Computed values

* zinc-blende GaAs (F-43m), Os on Ga's site, net spin 0 μB at charge +1 and 1 μB at charge 0: DD-r2SCAN (0/+) defect level above the top of the valence band 0.76 eV, (0/+) defect level below the bottom of the conduction band 0.59 eV
* amorphous InGaZnO_x (In/Ga/Zn molar ratio 1/4/1), O atom (of a hydroxyl; neighbours Zn at 2.01 Å (which has 4 O), In at 2.27 Å (5 O), In at 2.62 Å (7 O); H at 0.970 Å; 0.97 Å from the defect) at interstitial H (charge +1; as a hydroxyl; nearest metals Zn at 2.4 Å, In at 2.7 Å, In at 2.8 Å, Zn at 2.9 Å and Ga at 3.2 Å): LAK on r2SCAN geometries (remark: such values missed their lab check; a learned potential made the glass) ¹⁷O QCC (C_Q) -6.40 MHz, η_Q 0.13
* H-passivated diamond(111) with a single H on each top-layer C, gain peak (mostly the rock of CH3 bonded to N; the 2nd highest in wavenumber of 3 such) in the infrared difference spectrum (after less before, reacting groups only, field normal to the surface, 20 cm-1 line width) of the step C-H* + Hf(NMe2)4 → C-Hf(NMe2)3* + HNMe2, 0.9 nm² supercell: r2SCAN+rVV10 (remark: the product may have lower forms) ν̃_harm 1143 cm^-1
* substitutional Sb at the Si site 3.3 Å below the Ni/Si-terminated NiSi(010) surface, b < a < c setting: rev-vdW-DF2 vertical offset of Sb above the highest atoms of the clean substrate -3.21 Å, off-center displacement of Sb 0.12 Å, d_min(Sb–Ni) 2.43 Å, d_min(Sb–Si) 2.84 Å, Sb Bader charge 0.41 e, max. host atom displacement 0.27 Å
* fivefold-coordinated site on GaF3(01-12), ligand transfer F* + Al(C2H5)3 → C2H5* + AlF(C2H5)2, which hands C2H5 to a top Ga atom (originally bonded to 5 F), surface unit cell of 2.01 nm²: RPBE//r2SCAN+rVV10 (remark: r2SCAN+rVV10 missed its lab check on barriers; a lower path may exist; a more strongly bound state lies off this path) overall energy barrier, desorption included (largest energy rise from any state to any later state) 0.99 eV
* attack of HBr on Sn(CH3)(OH)2-OSn(OH)2CH3 (a cluster representing a tin-oxo resist) that breaks the Sn–O bond in water, pathway with the new ligand coordinating to the metal first, 3 additional explicit waters, preformed etchant complex at 1 mol/L: LC-ωPBE-D3(BJ)/SMD//B3LYP-D4 (remark: this method missed its lab check; the metal has fewer neighbors than in many solids, so may react far more easily than its film; the metal may hold too few waters; ωB97M-V's barriers on metals are below measured ones; forms with a further bridge, which can be much lower, were left out) maximum Gibbs energy rise from the reactants or any minimum to a later transition state at 25 °C 22.2 kJ/mol, log10(k_Eyring/s⁻¹) per bond at 25 °C with 1 mol/L pre-associated etchant 8.9
* intergranular diffusion of Cl along the Σ5 (210)[001] symmetrical tilt boundary in fcc Ag: RPBE (remark: the same calculation in r2SCAN missed its lab check; may depend on the cell's width) migration energy of the Cl interstitial or interstitialcy along [1-20] 0.37 eV
* OH-terminated amorphous SiO2 (4.1 OH nm⁻²), band of the antisymmetric C-H stretch of CH3 bonded to N (mixed with the symmetric C-H stretch of CH3 bonded to C; antisymmetric C-H stretch of CH2 bonded to C and N; the lower in wavenumber of 2 such; one mode per cell) at the reacting site after the step (O)2Hf(NEtMe)2* + H2O → (O)2Hf(NEtMe)(OH)* + HNEtMe (earlier: Hf(NEtMe)4 binds at O-H and loses NEtMe as HNEtMe, then the grafted group loses NEtMe as HNEtMe to another O-H), 1.5 nm² supercell: rev-vdW-DF2 (remark: such values missed their lab check in r2SCAN+rVV10; one small patch, and a learned potential made the glass; the product may have lower forms) ν̃_harm 2927 cm^-1
* elementary step cyclo[C(O)CCH2CHCHCCHCH]* + O* -> cyclo[C(O)CCHCHCHCCHCH]* + OH* on the Rh(100) surface: r2SCAN+rVV10//rev-vdW-DF2 (remark: the same calculation in rev-vdW-DF2 missed its lab check) barrier height from the separately adsorbed reactants 1.14 eV
* water molecule taken up intact or as two OH groups by an amorphous oxide of indium, gallium and zinc in the atomic ratio 1:1:4, at a site beside a void where it rests at charge 0 as two hydroxyls, with O bonded to Zn at 2.06 Å, Zn at 2.14 Å, In at 2.20 Å, and O bonded to Zn at 2.06 Å, In at 2.20 Å: HISS (remark: a learned potential made the glass; not checked against measurements, and a related check on crystals missed; one site in one model; includes a lasting rearrangement of the glass) energy of the dissociated state (two OH groups) relative to the molecular state -1.60 eV
* clean rutile SnO2(110), ordered monolayer of the thiol C6HF5S (R-SH → RS* + H*, R = pentafluorophenyl, H* on a surface anion), 1.86 molecules/nm², 2 per cell: rev-vdW-DF2 (remark: not checked against measurements; sensitive to the slab's thickness) per-molecule reaction energy ΔE_r (from the uncoated surface and gaseous reactant, ΔE_r < 0 favorable) -2.35 eV, monolayer formation energy per unit area from the uncoated surface and the gas (negative if favourable) -4.4 eV/nm²
* hexagonal lanthanum oxide (P-3m1, #164), Hf incorporated on the La sublattice adjacent to Y incorporated on the La sublattice, energetically preferred configuration in each charge state: HSE06 (remark: its two charges lie on unlike sites or axes; not checked against measurements) (0/+) defect level above the top of the valence band 4.85 eV, shift per unit pressure of the (+1/0) defect level measured from the valence band edge, E_T − E_V 32 meV/GPa, d[E_C − ε(+1/0)]/dP -27 meV/GPa
* amorphous InGaZnO_x (In/Ga/Zn molar ratio 10/1/1), In atom (bonded to 6 O at 2.07 to 2.46 Å) (the higher in coupling of 2 such), defect-free, melt-quenched sample 7: r2SCAN (remark: such values missed their lab check, which had only other elements; a learned potential made the glass) ¹¹⁵In nuclear quadrupole coupling constant (C_Q) -261 MHz, η_Q 0.65
* amorphous Ga2O3, O atom (bonded to 3 Ga; 3.31 Å from the defect) at interstitial H (charge -1; as a hydroxyl; nearest metals Ga at 2.3 Å, Ga at 2.3 Å, Ga at 2.4 Å, Ga at 2.5 Å and Ga at 2.9 Å): LAK on r2SCAN geometries (remark: such values missed their lab check; a learned potential made the glass; metals trap two of the electrons; includes a lasting rearrangement of the glass) ¹⁷O QCC (C_Q) 4.13 MHz
* amorphous Ga-Zn-O with Ga:Zn = 1:1, Zn atom (bonded to 4 O; 2.59 Å from the defect) at an O vacancy holding two H (charge +2; as one H on metal and a hydroxyl; the missing O was bonded to 2 Ga and 1 Zn; nearest metals Zn at 1.7 Å, Ga at 1.8 Å, Ga at 3.0 Å, Ga at 3.1 Å and Ga at 3.6 Å): LAK on r2SCAN geometries (remark: such values missed their lab check; a learned potential made the glass; includes a lasting rearrangement of the glass) C_Q(⁶⁷Zn) -14.3 MHz
* isolated Bi adatom at the A-type step (square microfacet) of Pd(111): transition-state theory on RPBE with PBEsol's prefactor (remark: the same calculation in r2SCAN+rVV10 missed its lab check on barriers; the slab's magnetism may be an artefact) single-path rate of terrace migration by hopping at 25 °C 5e+10 s⁻¹
* Ru2Al3 (I4/mmm, #139), Ag diffusion by exchange with a vacancy, substituting for Al, as a complex with a vacant Al site: optB86b-vdW on r2SCAN geometries (remark: not checked against measurements) solute–vacancy binding enthalpy at 0 K (positive when the pair is bound) 0.18 eV
* β-silicon nitride, C incorporated on the Si sublattice, spin-polarized, total moment 1 μB at charge state +1 and 0 μB at charge state 0: HISS ΔQ in the one-dimensional configuration coordinate diagram (+1/0) 3.94 amu^½ Å, largest atomic displacement between the +1 and 0 charge states 0.68 Å
* cobalt disilicide (Fm-3m, #225), Rh diffusion by exchange with a vacancy, starting from Rh_Si + V_Si, lowest-energy pair with Rh moved to the Co site: optB86b-vdW on r2SCAN geometries (remark: the same calculation in r2SCAN missed its lab check; an upper bound; a lower path may be missing) activation energy for diffusion with a frozen-in vacancy concentration 1.38 eV
* hydroxylated bixbyite Y2O3(111) surface with 3.1 bridging OH groups per nm², O atom (in C5HF6O2; bonded to C, and to Y of the surface; one of 2 alike) of reacted hexafluoroacetylacetone (enol) (split into C5HF6O2 (on Y) and H (on O)), 0.52 nm⁻² coverage: r2SCAN+rVV10 (remark: other products may be lower) length of the O–C bond 1.24 Å, adsorbate–surface O–Y bond length 2.39 Å, height above the topmost non-hydrogen atom of the adsorbate-free surface 0.6 Å
* amorphous InGaZnO_x (In/Ga/Zn molar ratio 2/1/3), O atom (of a hydroxyl; neighbours Ga at 1.94 Å (which has 4 O), Zn at 2.03 Å (4 O), Zn at 2.28 Å (5 O); H at 0.986 Å; 0.99 Å from the defect) at interstitial H (charge -1; as a hydroxyl; nearest metals Zn at 2.4 Å, Ga at 2.4 Å, Zn at 2.4 Å, Zn at 2.7 Å and Ga at 3.1 Å): r2SCAN (remark: not checked against measurements; a learned potential made the glass; it may ionize in a larger cell; metals trap two of the electrons, and in HSE06 such forms are almost never as stable as charge +1; without the cell's charged background, about 0.2 eV higher per unit of positive charge; with the core hole its sign may differ) O 1s XPS binding energy shift (initial-state approximation) referenced to the mean of all O sites in the defect-free film 1.10 eV, initial-state O 1s core-level binding energy shift relative to the same atom in the defect-free structure 1.09 eV
* the product complex of the gas-phase protolysis Ni(CH2CHCH2)Cp + HBr → Ni(CH2CHCH2)Br + CpH, singlet: PBE0-D3(BJ)//ωB97X-D3(BJ) (remark: not checked against measurements) enthalpy minus the summed enthalpies of the isolated reactants, all at 298 K -57.0 kJ/mol
* thermal ALD of NiAl on Al-terminated NiAl(100) from Ni(iPr-amd)2, then Al(N(CH3)2)3, then H2, doses: 10 Pa for 2 s then 100 Pa for 10 s then 100 Pa for 10 s, with 5 s purges, iPr-amd: N,N'-diisopropylacetamidinate: a mean-field microkinetic model on rev-vdW-DF2 (worse than guessing on published processes) (remark: this model missed its lab check; the model has no sink for the precursor's carbon, so any that stays limits growth; no growth of NiAl, with solid C favoured; that may be false, as this functional puts deposition too far uphill) net Al atom uptake per ALD cycle at 100 °C 0.00 atoms/nm², net Ni atom uptake per ALD cycle at 100 °C 0.00 atoms/nm²
* amorphous In-Ga-O with In:Ga = 2:1, In atom (bonded to 5 O; 2.62 Å from the defect) at interstitial H (charge +1; as a hydroxyl; nearest metals In at 2.6 Å, Ga at 2.6 Å, In at 2.7 Å, In at 2.8 Å and In at 3.5 Å): LAK on r2SCAN geometries (remark: such values missed their lab check, which had only other elements; a learned potential made the glass) ¹¹⁵In nuclear quadrupole coupling constant (C_Q) 301 MHz